Computed values

adsorbed OH on fluorinated monoclinic-phase HfO2(001) with a bridging F density of 7.6 nm⁻², not dissociated, surface concentration 0.95E14 cm-2 by rev-vdW-DF2//r2SCAN+rVV10 (remark: not checked against measurements; one of several forms of this termination; the surface is metastable, as it has a lower form) -> adsorption energy (negative if bound) -1.49 eV
GaMe3 adsorbed on α-cristobalite SiO2(101) with 2.4 OSiMe3 and 2.4 OH per nm², not dissociated, surface concentration 0.61E14 cm-2 by HSE06-D3//r2SCAN+rVV10 (remark: not checked against measurements; distant slab atoms move, so it may depend on the cell's size; one of several forms of this termination) -> adsorption energy (negative if bound) -0.65 eV
PH3 adsorbed on Ge(100)-(2×1) with one OH and one H per dimer, all OH on the same side of the row, not dissociated, surface concentration 0.78E14 cm-2 by rev-vdW-DF2//r2SCAN+rVV10 (remark: not checked against measurements) -> adsorption energy (negative if bound) -0.33 eV
N(CH3)3 adsorbed on Rh(111) precovered with 9.9 AlCl per nm², 1.01 nm² cell by rev-vdW-DF2 (remark: this method missed its lab check on clean surfaces) -> adsorption energy E_ads (negative = bound) -0.38 eV
HBr/h-BN (freestanding monolayer), not dissociated, surface concentration 0.74E14 cm-2 by ωB97M-V//r2SCAN+rVV10 (remark: not checked against measurements) -> adsorption energy (negative if bound) -0.18 eV
CO on the Al/Ni-terminated (110) surface of NiAl at an initial Al(CH3) coverage of 5.3 nm⁻², supercell area of 0.94 nm² by rev-vdW-DF2 (remark: this method missed its lab check on clean surfaces) -> adsorption energy E_ads (negative = bound) -1.32 eV, weakening of adsorption relative to the clean surface (positive if weaker) -0.03 eV
C2H2* on Al/Co-terminated CoAl(110) by r2SCAN+rVV10//rev-vdW-DF2 (remark: the same calculation in rev-vdW-DF2 missed its lab check; the slab's lower magnetic state isn't used) -> adsorption energy E_ads (negative = bound) -3.48 eV, formation energy (reference species: CH4(g), H2(g)) 1.43 eV
Zn(C2H5)F adsorbate on Ir(111) by RPBE//rev-vdW-DF2 (remark: the same calculation in rev-vdW-DF2 missed its lab check; some starts fell apart, so it may be short-lived) -> adsorption energy E_ads (negative = bound) -0.40 eV, formation energy taking Zn(s), CH4(g), HF(g) and H2(g) as the reference states 1.26 eV
NH3 on an otherwise clean Ru(10-10) surface, not dissociated, surface concentration 1.09E14 cm-2 by vdW-DF2 (remark: the same calculation in r2SCAN+rVV10 missed its lab check) -> adsorption energy (negative if bound) -0.99 eV
benzotriazole adsorbed on bare TiN(100), not dissociated, surface concentration 0.86E14 cm-2 by r2SCAN+rVV10 (remark: this method missed its lab check; the program warned about an electronic state) -> adsorption energy (negative if bound) -1.62 eV
NH2 adsorbed on Si0.5Ge0.5(100)-(2×1), with one Cl on each dimer atom, coverage 0.82 per nm², intact by RPBE-D3//r2SCAN+rVV10 (remark: not checked against measurements; distant slab atoms move, so it may depend on the cell's size; one random arrangement of the alloy; at best metastable, as a reacted form is lower in r2SCAN+rVV10; a bond of the surface opens) -> adsorption energy (negative if bound) -1.87 eV
Hf(NMe2)4* on bare Ni(111), not dissociated, surface concentration 1.20E14 cm-2 by rev-vdW-DF2 (remark: the same calculation in r2SCAN+rVV10 missed its lab check) -> adsorption energy (negative if bound) -2.60 eV